Simulation summary

crystal & space group & theory & energy of mixing from In3Se and In3S in the R-3m structure [meV/atom] \\
\hline
rhombohedral In$_{12}$SeS$_3$ & R$\bar{3}$m & PET-OMat-S (machine-learned potential) & 3.581 \\